Lu2GeSiO7 in Cm, neutral Lu vacancy, 33-atom cell, from the pure elements by PBEsol → E_form 14.53 eV
MgHgTe2 in P-4m2, neutral vacancy on the Te sublattice, 32-atom host supercell, chemical potentials taken from the elemental phases by HSE06 (remark: doubtful: it includes the strain energy of another functional's geometry) → E_form 2.47 eV
Y3Ag2Al in P-3m1, neutral Y-on-Al antisite, 36-atom host supercell, chemical potentials taken from the elemental phases by PBEsol → E_form 2.35 eV
Ba2Pt6AlP in R-3m, neutral native Ba interstitial, 30-atom host supercell, chemical potentials taken from the elemental phases by HSE06 (remark: doubtful: it includes the strain energy of another functional's geometry) → E_form 2.64 eV
SrPdSb in I41md, neutral vacancy on the Sr sublattice, 30-atom host supercell, chemical potentials taken from the elemental phases by r2SCAN → E_form 4.14 eV
Ca5Ge3H in I4/mcm, neutral native H interstitial, 36-atom host supercell, chemical potentials taken from the elemental phases by HSE06 (remark: doubtful: it includes the strain energy of another functional's geometry) → E_form -0.27 eV
Pd2SnSe3 in P-3, neutral native Pd interstitial, 36-atom host supercell, chemical potentials taken from the elemental phases by mBEEF (remark: doubtful: it includes the strain energy of another functional's geometry) → E_form -0.31 eV
Fe2Hf3Si4 in C2/m, neutral vacancy on the Fe sublattice, 36-atom host supercell, chemical potentials taken from the elemental phases by r2SCAN (remark: doubtful: it includes the strain energy of another functional's geometry) → E_form 0.90 eV
MgCu5Ga2 in P4/mmm, neutral O interstitial, 32-atom host supercell, chemical potentials taken from the elemental phases by MACE-MPA-0 (machine-learned potential) → E_form -2.06 eV
Cu3In7 in Im-3m, neutral Cu-on-In antisite (4-fold site), Cu-rich limit, 40-atom supercell by HSE06 (remark: doubtful: it includes the strain energy of another functional's geometry) → E_form 0.30 eV
Ba2AgCu3As4 in P-4m2, neutral As-on-Cu antisite (5-fold site), 30-atom host supercell, chemical potentials taken from the elemental phases by PET-OMat-S (machine-learned potential) → E_form 0.69 eV
ZnBi2F12, neutral vacancy on the Bi sublattice in a sheet, 30-atom host supercell, chemical potentials taken from the elemental phases by BEEF-vdW (remark: doubtful: it includes the strain energy of another functional's geometry) → E_form 12.41 eV
Au3Cu4InSn8 in P3m1, neutral Cu vacancy (site 2 of 4), 48-atom cell, from the pure elements by PET-OMAD-S (machine-learned potential) → E_form 0.36 eV
NiSn2 in Fm-3m, neutral Sn vacancy, 24-atom cell, Ni-rich by r2SCAN (remark: doubtful) → E_form 0.86 eV
In2Ga5Sb7 in P1, neutral vacancy on the Ga sublattice (site 5 of 5), 28-atom host supercell, chemical potentials taken from the elemental phases by HSE06 (remark: doubtful: it includes the strain energy of another functional's geometry) → E_form 2.96 eV
BaPt4Al6 in P-6m2, neutral Al vacancy (12-fold site), 33-atom cell, from the pure elements by HSE06 (remark: doubtful: it includes the strain energy of another functional's geometry) → E_form 2.28 eV
MgY3Ag4 in P4/mmm, neutral vacancy on the Mg sublattice, 32-atom host supercell, chemical potentials taken from the elemental phases by PBEsol → E_form 1.93 eV
Ga2GeBi in I-42d, neutral Ge vacancy, 32-atom cell, from the pure elements by PET-OMAD-S (machine-learned potential) → E_form 1.15 eV
Ga5N2As3 in C2, neutral vacancy on the N sublattice, 30-atom host supercell, chemical potentials taken from the elemental phases by r2SCAN → E_form 2.31 eV
double perovskite MgLa2GeO6, neutral vacancy on the O sublattice, 30-atom host supercell, chemical potentials taken from the elemental phases by r2SCAN → E_form 5.56 eV
YPtSi in Pnma, neutral Pt-on-Si antisite, 24-atom host supercell, chemical potentials taken from the elemental phases by TPSS (remark: doubtful: it includes the strain energy of another functional's geometry) → E_form 0.50 eV
MgPb3SnS5 in Cm, neutral native Mg interstitial, 30-atom host supercell, chemical potentials taken from the elemental phases by r2SCAN → E_form 0.08 eV
Sc3Si in Pnma, neutral vacancy on the Sc sublattice (12-fold site), Sc-rich limit, 32-atom supercell by PBEsol → E_form 2.80 eV
Mg2InGa in P4/mmm, neutral In-on-Mg antisite, 32-atom host supercell, chemical potentials taken from the elemental phases by PBEsol → E_form 0.31 eV
TaVW4Mo2 in P-4m2, neutral W vacancy (site 3 of 3), 32-atom cell, from the pure elements by HSE06 (remark: doubtful: it includes the strain energy of another functional's geometry) → E_form 4.41 eV
Ag2GaSnSe4 in I-4, neutral vacancy on the Ag sublattice (site 2 of 2), 40-atom host supercell, chemical potentials taken from the elemental phases by HSE06 (remark: doubtful: it includes the strain energy of another functional's geometry) → E_form -0.33 eV
TaNi6Zn in P-6m2, neutral Zn-on-Ni antisite (site 1 of 2), 24-atom host supercell, chemical potentials taken from the elemental phases by r2SCAN → E_form 0.12 eV
YPt2Pd in P4/mmm, neutral vacancy on the Y sublattice, 32-atom host supercell, chemical potentials taken from the elemental phases by PBEsol → E_form 5.84 eV
Hf2Sn3S10 in P-3m1, neutral vacancy on the S sublattice (site 4 of 5), 45-atom host supercell, chemical potentials taken from the elemental phases by rev-vdW-DF2 (remark: doubtful: it includes the strain energy of another functional's geometry) → E_form 1.45 eV
Ti2PdIn in P4/mmm, neutral vacancy on the Pd sublattice, 32-atom host supercell, chemical potentials taken from the elemental phases by r2SCAN → E_form 2.65 eV
Ni2AgZnF8 in Cmmm, neutral vacancy on the F sublattice (next to 1 Ag, 1 F and 2 Ni), 24-atom host supercell, chemical potentials taken from the elemental phases by PBEsol (remark: not the ground state) → E_form 2.52 eV
Hf4CN3 in P4/mmm, neutral N-on-C antisite, 32-atom host supercell, chemical potentials taken from the elemental phases by r2SCAN → E_form -1.31 eV